Calculated properties

Calculations on an iridium substitutional on cadmium in wurtzite CdSe in P63mc, #186 with r²SCAN+rVV10 with HSE06 band edges (remark: such peaks were too low in GaN) yield a luminescence peak if a centre of charge +1 captures an electron radiatively of 0.53 eV. With hybrid DFT (HSE06), we obtain for the H-decorated V_O near the interface of HfO2/SiO2/Si(001), model 2 (2.6 Å deep in a-SiO2 from interface 1 (top (001) surface of Si)) (remark: one site in one model; this method missed its lab check) an energy of the +1/0 charge transition level above the valence-band maximum of silicon of 0.34 eV and an energy of the 0/-1 charge transition level above the valence-band maximum of silicon of 0.89 eV. Calculations on a surface Hf atom (bonded to 7 O, and to F of the adsorbate; 2.4 Å below the adsorbate-free surface's top heavy atom) beside reacted XeF2 (split into Xe (with no bond to the surface) and 2 × F (on Hf)) on hydroxylated monoclinic HfO2(-111) slab carrying 2.3 terminal OH groups, 2.3 bridging OH groups and 2.3 H2O molecules per square nanometer of surface (coverage 0.76 × 10¹⁴ cm⁻²) with PBEsol ΔSCF on r²SCAN+rVV10 geometries (remark: its lab check passed, but had no case like this; other products may be lower; less sure for a transition metal in a compound) yield a Hf 4f7/2 relative binding energy (substrate line set to zero) of 0.49 eV. Calculations on the band of the antisymmetric W-C stretch of C bonded to O and three W (mixed with the symmetric W-O stretch of O bonded to C and two W; the higher in wavenumber of 2 such; one mode per cell) at the reacting site after the step Mo(CO)6 → Mo(CO)5* + CO* on uncovered (110) face of tungsten (lateral cell size 1.1 nm²) with rev-vdW-DF2 (remark: not checked against measurements; the product may have lower forms) yield an IR intensity per cell from the dynamic dipole normal to the surface of 0.4 km/mol. With HSE06-D3(BJ)//r²SCAN+rVV10 with a CCSD(T) cluster correction, we obtain for the etch step (*O)3SiF + HF(g) → (*O)2SiF2 + *OH (HF breaking the Si-O back bond, with a neighbouring group of the surface as the proton's relay) on α-quartz SiO2(10-10) with 7.6 vicinal silanols per nm² (periodic slab with a lateral area of 1.31 nm²) (remark: r2SCAN+rVV10 missed its lab check on barriers) an activation energy from the adsorbed state of 1.97 eV, a ΔETS vs. isolated reactants of 1.34 eV and a ΔE‡_rev of 1.65 eV. Calculations on Cl out-diffusion at Si-terminated PtSi(011) (axes b < a < c, 1.3 Cl atoms/nm², from its most stable site 2.37 to 4.73 Å deep to that on the surface) with RPBE on rescaled rev-vdW-DF2 geometries (remark: not checked against measurements; metastable, as a structure with a displaced host atom lies lower; the saddle leads to a state with a displaced host atom; not the effective barrier, as the route passes a lower minimum that would trap the atom) yield an ETS − EIS without zero-point energy of 0.13 eV. Calculations on an O atom (bonded to 4 Zn; 2.41 Å from the defect) at interstitial H (charge +1; as a hydroxyl; nearest metals Zn at 2.4 Å, Zn at 2.4 Å, Zn at 2.6 Å, Zn at 2.6 Å and In at 2.6 Å) in amorphous In-Zn-O with In:Zn = 1:3 with HSE06 on r²SCAN geometries (remark: such values missed their lab check; a learned potential made the glass) yield a ¹⁷O QCC (C_Q) of -1.92 MHz. Calculations on the gas-phase abstraction Cu(N,N'-diisopropylacetamidinate) + O → Cu(CH3CH(CH3)NC(CH2)NCH(CH3)CH3) + OH (iPr-amd: N,N'-diisopropylacetamidinate) with transition-state theory with Eckart tunneling on PBE0-D3(BJ)//ωB97X-D3(BJ) (remark: not checked against measurements; in ωB97M-V at 300 °C it's limited by collisions, so only an upper bound; overstated, as the saddle lies below the reactants; the pair may be trapped as a complex) yield a log10(k∞/cm³ molecule⁻¹ s⁻¹) at 100 °C of -9.2, a log10(k∞/cm³ molecule⁻¹ s⁻¹) at 200 °C of -9.2, a log10(k∞/cm³ molecule⁻¹ s⁻¹) at 300 °C of -9.1 and a log10(k∞/cm³ molecule⁻¹ s⁻¹) at 400 °C of -9.1. With HSE06 at r²SCAN's lattice, we obtain for a nitrogen substitutional on oxygen in MgO (charge +4, Cs symmetry, local vibrational mode: the 3rd highest of 4, mainly a stretch of Mg-N) (remark: its lab check passed, but had no case like this; may lie within the host's longitudinal optical band) a harmonic vibrational frequency of 735 cm-1. Calculations on an O atom (bonded to 2 In, 1 Ga and 1 Zn; to 1 In, 1 Ga and 1 Zn without the defect; 2.92 Å from the defect) at an O vacancy holding two H (charge 0; as two H on metals; the missing O was bonded to 1 In, 1 Ga and 1 Zn; nearest metals Ga at 1.8 Å, Zn at 1.9 Å, In at 2.2 Å, Ga at 3.2 Å and Ga at 3.5 Å) in amorphous multicomponent oxide with In, Ga and Zn cations in a mole ratio of 3:2:1 with LAK on r²SCAN geometries (remark: such values missed their lab check; a learned potential made the glass; the sign means little, as η is near 1) yield a ¹⁷O QCC (C_Q) of 3.29 MHz. Calculations on interstitial hydrogen paired with a chlorine substitutional on oxygen in monoclinic ZrO2 (charge -1, at a 3-fold site of O, C1 symmetry, local vibrational mode: the highest of 3) with RPBE at r²SCAN's lattice yield a harmonic mode frequency ω (72-site supercell, Brillouin zone sampled at one point) of 1527 cm-1. Calculations on the breaking of the silicon-silicon bond in SiF3-SiH2OH (a molecular model of silicon) by the HF2⁻ ion in water (with 3 extra explicit water molecules and 1 M etchant, via an associative route) with ωB97M-V/SMD//B3LYP-D4 (remark: this method missed its lab check; the change with temperature is unreliable) yield a Δ‡G at 80 °C (greatest increase from the reactants or any preceding local minimum) of 49.2 kJ/mol and a log10 k (Eyring, per bond, k in s⁻¹, 80 °C, 1 M etchant) of 5.6. With PBE0-D3(BJ) on r²SCAN+rVV10 geometries, we obtain for one H2 molecule in amorphous Zr2Al2O7 (at one cell's lowest site, centred 2.57 Å from the nearest atom of the undisturbed glass, closest contact H to O 2.24 Å) (remark: not checked against measurements; a learned potential made the glass; for the intact gas, which may also react with the glass) an incorporation energy E_inc (free-gas reference, negative means bound) of -0.04 eV. With hybrid DFT (HSE06), we obtain for an aluminum-site vacancy paired with a hafnium substitutional on aluminum in θ-Al2O3 in C2/m, #12 (charge +1, spin 3/2, on the Al site with 4 O at a mean 1.77 Å and the Al site with 4 O at a mean 1.77 Å, about Cs symmetry, nucleus: O with 2 Al at 1.80 to 1.89 Å, with the most spin, mean of 2 alike) (remark: the ground state is unsure) a PAW-sphere p spin population of the atom of 0.675 electrons. Calculations on an O atom (bonded to 4 In; 2.43 Å from the defect) at an O vacancy holding one H (charge -1; as H on metal; the missing O was bonded to 4 In; nearest metals In at 1.8 Å, In at 1.9 Å, In at 2.1 Å, In at 2.8 Å and Ga at 3.7 Å) in amorphous multicomponent oxide with In, Ga and Zn cations in a mole ratio of 5:1:3 with DFT (r2SCAN) (remark: such values missed their lab check; a learned potential made the glass; it may ionize in a larger cell; metals trap two of the electrons, and in HSE06 such forms are almost never as stable as charge +1) yield a ¹⁷O QCC (C_Q) of 2.55 MHz and a quadrupole asymmetry parameter η of 0.81. With r²SCAN on HSE06 geometries, we obtain for a fluorine substitutional on oxygen paired with a fluorine substitutional on oxygen in C-type Y2O3 (charge -1, spin 1/2, about C1 symmetry, nucleus: Y with 6 O at 2.25 to 2.37 Å, 3.67 Å from the atom with the most spin) an integrated spin magnetization in the atom's Voronoi volume of 0.124 electrons.